Calculated properties

r2SCAN+D3(BJ) gives AuAsS (Pca2_1, #29) (+3% (001) biaxial strain) a computed electronic band gap of 0.66 eV.

r2SCAN gives Fe3CoPt2 (P2/m) (-3.6% biaxial strain in the (010) plane) a magnetic moment per atom of 1.91 μB per atom.

r2SCAN gives IrMoO5 (Amm2, #38) (external pressure of 6 GPa) a density of electronic states g(E) within roughly 0.2 eV on either side of the Fermi level of 0.236 states/eV per atom.

PBEsol gives TaVAu4Ni2 (C222) (on the lattice of TaVPt4Ni2) a magnetic moment per atom of 0.28 μB per atom.

PET-MAD-S 1.6+D3(BJ) (machine-learned potential) predicts that HfTiS3Se (Cm, #8) (+5.4% shear, axes [001] and [010]) has a ΔE vs. the undeformed cell of 10.03 meV per atom and a shear stress σs of 2.841 GPa.

PBEsol gives TiWMo2Si2Ge6 (Imm2, #44) a V/N of 14.6 Å^3/atom.

PBEsol predicts that IrCo6Pt5 (Cmmm) has a density of electronic states g(E) within roughly 0.4 eV on either side of the Fermi level of 1.287 states/eV per atom, a spin polarization near EF of -34.17 % and a largest local spin magnetic moment μ_spin of 1.826 μ_B.

HSE06 gives MoCo7 (P-6m2, #187) (remark: doubtful: it includes the strain energy of another functional's geometry) a heat of formation of 0.29 eV/atom.